Computed values

Sr2Mg3O5 (Cmcm)
functional: r2SCAN
density: 4.20 g/cm³
energy above competing phases: 72 meV/atom
cohesive energy: 5.19 eV/atom

RuIr₃O₈ (Immm, #71)
functional: r2SCAN
density: 10.55 g/cm³
energy above competing phases: -1 meV/atom
cohesive energy: 5.22 eV/atom
states at Fermi level: 0.42 per eV per atom

CaCuZnMnSe₄ (Pc, #7)
functional: r2SCAN
density: 4.44 g/cm³
energy above competing phases: 150 meV/atom
cohesive energy: 3.53 eV/atom
states at Fermi level: 0.47 per eV per atom

Sn(OH)Br (P2₁/m, #11)
functional: r²SCAN+rVV10
density: 4.50 g/cm³
energy above competing phases: 22 meV/atom
cohesive energy: 3.60 eV/atom

BaSn₃ (R3̄m, #166), spin polarisation off
functional: r2SCAN
density: 5.69 g/cm³
cohesive energy: 3.44 eV/atom
states at Fermi level: 0.039 per eV per atom

Au₄Cd₃Si (I4/mmm, #139)
functional: r²SCAN+rVV10
density: 12.33 g/cm³
cohesive energy: 2.99 eV/atom
states at Fermi level: 0.283 per eV per atom

NaFe₂Cl₈ (C2/m, #12)
functional: r²SCAN+U+rVV10
density: 2.22 g/cm³
energy above competing phases: 111 meV/atom

YScO3 (R-3)
functional: r2SCAN
density: 4.63 g/cm³
energy above competing phases: 61 meV/atom
cohesive energy: 7.14 eV/atom
measured: YScO3 (perovskite, Pnma): density 4.931 g/cm³ (from unit-cell volume)

CaCoN (P4₂/mmc, #131)
functional: r2SCAN
density: 4.20 g/cm³
cohesive energy: 4.58 eV/atom

NbCo₂As₃ (P2₁/c, #14)
functional: r²SCAN+rVV10
density: 7.91 g/cm³
energy above competing phases: 188 meV/atom
cohesive energy: 4.56 eV/atom
states at Fermi level: 0.55 per eV per atom

LaZrO₂ (P2₁2₁2, #18)
functional: r2SCAN
density: 6.09 g/cm³
energy above competing phases: 126 meV/atom
cohesive energy: 6.75 eV/atom
states at Fermi level: 0.22 per eV per atom

PdRu₂O₄ (P2₁/c, #14)
functional: r2SCAN
density: 7.85 g/cm³
energy above competing phases: 83 meV/atom
cohesive energy: 4.95 eV/atom
states at Fermi level: 0.50 per eV per atom

InAl₃N₄ (I4̄2m, #121)
functional: r2SCAN
density: 4.53 g/cm³
energy above competing phases: 54 meV/atom
cohesive energy: 5.24 eV/atom

Rb₂AuBi (Cmcm, #63)
functional: r²SCAN+rVV10
density: 6.28 g/cm³
energy above competing phases: -28 meV/atom
cohesive energy: 2.49 eV/atom

WC-type tantalum arsenide
functional: r²SCAN+rVV10
density: 12.36 g/cm³
energy above competing phases: -65 meV/atom
cohesive energy: 6.32 eV/atom
states at Fermi level: 0.14 per eV per atom

Ag₂MgGeS₄ (Pmn2₁, #31)
functional: r2SCAN
density: 4.09 g/cm³
energy above competing phases: 8 meV/atom
cohesive energy: 3.54 eV/atom

Pt₂IrO₆ (C2/m, #12)
functional: r2SCAN
density: 11.26 g/cm³
energy above competing phases: 42 meV/atom
cohesive energy: 4.64 eV/atom
states at Fermi level: 0.16 per eV per atom

Nb₈Si (P4bm, #100)
functional: r2SCAN
density: 8.09 g/cm³
energy above competing phases: 78 meV/atom
cohesive energy: 6.38 eV/atom
states at Fermi level: 1.09 per eV per atom

Hg5GaP2O (I212121)
functional: r²SCAN+rVV10
density: 8.11 g/cm³
energy above competing phases: 324 meV/atom
cohesive energy: 2.01 eV/atom
states at Fermi level: 0.13 per eV per atom

CuCdSi3As5 (P1)
functional: r²SCAN+rVV10
density: 4.87 g/cm³
energy above competing phases: 19 meV/atom
cohesive energy: 3.64 eV/atom

SrMn₂Co₂Al₂Ge₂ (P4mm, #99)
functional: r2SCAN
density: 5.89 g/cm³
energy above competing phases: 164 meV/atom
cohesive energy: 3.99 eV/atom
states at Fermi level: 0.40 per eV per atom

InZrSbO₆ (P3̄1c, #163)
functional: r²SCAN+rVV10
density: 6.43 g/cm³
energy above competing phases: 85 meV/atom
cohesive energy: 5.54 eV/atom

Nb₃Fe₈Zn (R3m, #160)
functional: r2SCAN
density: 8.18 g/cm³
energy above competing phases: 27 meV/atom
cohesive energy: 4.86 eV/atom
states at Fermi level: 0.56 per eV per atom

BaFeTe₃ (Aea2, #41)
functional: r²SCAN+rVV10
density: 5.86 g/cm³
energy above competing phases: 74 meV/atom
cohesive energy: 3.77 eV/atom

Y₂Mn₃P₄ (Cmce, #64)
functional: r²SCAN+rVV10
density: 5.11 g/cm³
energy above competing phases: 205 meV/atom
cohesive energy: 4.66 eV/atom
states at Fermi level: 0.42 per eV per atom

Al₂WO₆ (P4₂/mnm, #136)
functional: r2SCAN
density: 6.40 g/cm³
energy above competing phases: 13 meV/atom
cohesive energy: 6.43 eV/atom

Fe₂NbSb (P3m1, #156)
functional: r²SCAN+rVV10
density: 8.60 g/cm³
energy above competing phases: 21 meV/atom
cohesive energy: 5.04 eV/atom
states at Fermi level: 0.18 per eV per atom

Co₂Ga₃ (P4/mmm, #123)
functional: r2SCAN
density: 7.90 g/cm³
energy above competing phases: 70 meV/atom
cohesive energy: 3.72 eV/atom
states at Fermi level: 0.39 per eV per atom

FeOF (iron oxyfluoride) (P6₃/mmc, #194)
functional: r²SCAN+U
density: 4.08 g/cm³
energy above competing phases: 94 meV/atom
measured: FeOF (rutile, P42/mnm): density 4.56 g/cm³ (X-ray density, X-ray cell)

FePO₄ (ferric phosphate) (P1̄, #2)
functional: r²SCAN+U
density: 3.21 g/cm³
energy above competing phases: -25 meV/atom
measured: FePO4 (α, P3121): density 3.05 g/cm³

ZnScNb₂N₅ (Cmcm, #63)
functional: r2SCAN
density: 6.15 g/cm³
energy above competing phases: 138 meV/atom
cohesive energy: 5.76 eV/atom

K₄Mg₂OsTaO₆F₆ (I4/mmm, #139)
functional: r²SCAN+U+rVV10
density: 5.28 g/cm³
energy above competing phases: 7 meV/atom